Within r2SCAN, a Ga atom (with a share of the trapped electrons; neighbours O at 1.84, 1.90 and 1.93 Å; nearest metal Zn at 2.34 Å; 1.7 Å from the defect) at an O vacancy (charge 0; the missing O was bonded to 2 Ga and 3 Zn; nearest metals Zn at 1.7 Å, Ga at 1.7 Å, Ga at 2.3 Å, Zn at 2.4 Å and Zn at 2.5 Å) in low-density amorphous structure of InGaZnO4 at 5.53 grams per cubic centimetre (remark: such values missed their lab check; a learned potential made the glass) is found to have a C_Q(⁷¹Ga) of -10.3 MHz and an electric-field-gradient (EFG) asymmetry η of 0.69.